hydroxylated monoclinic ZrO2(-111), with 4.5 bridging OH per nm², Zr atom (in C7H12NZr; bonded to H, N and 5 C, and to 2 O of the surface) of the adsorbed product of the step O-Zr(C5H5)(NMe2)2* → O-ZrH(C5H5)(NMe2)* + MeN=CH2 (earlier: ZrCp(NMe2)3 binds at O-H and loses NMe2 as HNMe2), coverage 0.75 per nm²
functional: r2SCAN ΔSCF on r2SCAN+rVV10 geometries
remark: not checked against measurements; the product may have lower forms; less sure for a transition metal in a compound
zirconium 3d5/2 core-level binding-energy shift relative to gas-phase CpZr(NMe2)3 Zr bonded to 3 N and 5 C: -0.03 eV
initial-state part of the Zr 3d5/2 shift (relative to Zr bonded to 3 N and 5 C in gaseous ZrCp(NMe2)3): 0.85 eV
final-state (screening) part of the Zr 3d5/2 shift (relative to Zr bonded to 3 N and 5 C in gaseous ZrCp(NMe2)3): -0.88 eV